Calculated properties

tetragonal ordered Zr₀.₇₅Ti₀.₂₅N (space group I4/mmm), oxygen replacing nitrogen (next to 1 Ti and 5 Zr), 1 in 16 | DFT-LDA | density of states within about 0.4 eV of the Fermi level 0.403 states/eV per atom
orthorhombic AgBaMg (space group Pnma), lithium replacing magnesium, 1 in 8 | r2SCAN+SOC (remark: doubtful: it includes the strain energy of another functional's geometry) | substitution energy 0.05 eV
tetragonal Nb₆RhW (space group I4/mmm), neutral tungsten vacancy, 32-atom cell | HSE06 hybrid DFT | density of states within about 0.4 eV of the Fermi level 0.654 states/eV per atom
Y2C3N6 (space group C2/m), Cl substituting for N (site 3 of 3), 2.78% Cl | DD-RSH-CAM | computed widest gap near the Fermi level 4.516 eV | computed gap between filled and empty levels 4.516 eV